First-principles data

compound & system & theory & remark & minimum bond distance r_min(Si–Ni) [Å] & largest bonded Si–Ni distance [Å] & surface–adsorbate Si–C bond length [Å] \\
\hline
bare NiSi(010), in the setting Pnma, whose b is the shortest axis & surface Si atom (bonded to 4 Ni, and to C of the adsorbate; 0.1 Å above the adsorbate-free surface's top heavy atom) beside intact adsorbed CF, coverage 0.89 per nm² & r2SCAN+rVV10 & the thin slab distorts; the surface is metastable, as it has a lower form; a bond of the surface opens & 2.28 & 2.57 & 1.87 \\